Calculated properties

We ran HSE on the Zr–vacancy complex (Zr(Al)–Vac(N)) in wurtzite AlN (P63mc) (charge +1, spin 1/2, about Cs symmetry, nucleus: Al with 4 N at 1.88 to 1.96 Å, 4.75 Å from the atom with the most spin) (remark: the isotropic part lacks core polarization) and found that its principal ²⁷Al hyperfine value (smallest in size) is 6.30 MHz, its principal ²⁷Al hyperfine value (middle in size) is 6.38 MHz and its principal ²⁷Al hyperfine value (largest in size) is 9.18 MHz.
When the vacancy–H complex (Vac(Al)–H(i)) in theta-Al2O3 (charge 0, spin 1, on the Al site with 4 O at a mean 1.77 Å, about C1 symmetry, nucleus: Al with 6 O at 1.81 to 1.97 Å, part of the defect, 3.53 Å from the atom with the most spin) is calculated with HSE (remark: the isotropic part lacks core polarization), the principal ²⁷Al hyperfine value (smallest in size) is -11.9 MHz, the principal ²⁷Al hyperfine value (middle in size) is -12.8 MHz and the principal ²⁷Al hyperfine value (largest in size) is -13.3 MHz.
We ran HSE on the Al–W complex (Al(Hf)–W(Hf)) in HfZrO4 (Pc) (polar orthorhombic phase, Hf and Zr in alternate (001) planes, charge 0, spin 1/2, about C1 symmetry, nucleus: Al with 6 O at 1.89 to 2.13 Å, part of the defect, 3.76 Å from the atom with the most spin) (remark: the isotropic part lacks core polarization) and found that its principal ²⁷Al hyperfine value (smallest in size) is 0.46 MHz, its principal ²⁷Al hyperfine value (middle in size) is -0.63 MHz and its principal ²⁷Al hyperfine value (largest in size) is -0.66 MHz.
When Al on Y's site next to N on O's site in cubic Y2O3 (Ia-3) (charge 0, spin 1/2, on the Y site with 6 O at a mean 2.28 Å, about C1 symmetry, nucleus: Al with 3 O at 1.84 to 1.88 Å and 1 N at 1.95 Å, part of the defect, 1.95 Å from the atom with the most spin) is calculated with HSE (remark: the isotropic part lacks core polarization), the principal ²⁷Al hyperfine value (smallest in size) is -34.2 MHz, the principal ²⁷Al hyperfine value (middle in size) is -35.1 MHz and the principal ²⁷Al hyperfine value (largest in size) is -36.7 MHz.
We ran HSE on the Al–Cl complex (Al(Si)–Cl(C)) in 4H-SiC (4H polytype, charge -1, spin 1/2, on the hexagonal site of C and the quasi-cubic site of Si, about C1 symmetry, nucleus: Al with 3 C at 1.92 to 1.93 Å and 1 Cl at 2.25 Å, part of the defect, 3.8 Å from the atom with the most spin) (remark: the isotropic part lacks core polarization) and found that its principal ²⁷Al hyperfine value (smallest in size) is 0.08 MHz, its principal ²⁷Al hyperfine value (middle in size) is 0.09 MHz and its principal ²⁷Al hyperfine value (largest in size) is 0.55 MHz.
We ran HSE on Al on Si's site next to B on Si's site in Si2N2O (Cmc21) (charge 0, spin 1, about C1 symmetry, nucleus: Al with 1 O at 1.70 Å and 3 N at 1.81 to 1.93 Å, part of the defect, 1.93 Å from the atom with the most spin) (remark: the isotropic part lacks core polarization) and found that its principal ²⁷Al hyperfine value (smallest in size) is -11.7 MHz, its principal ²⁷Al hyperfine value (middle in size) is -12.6 MHz and its principal ²⁷Al hyperfine value (largest in size) is -13.0 MHz.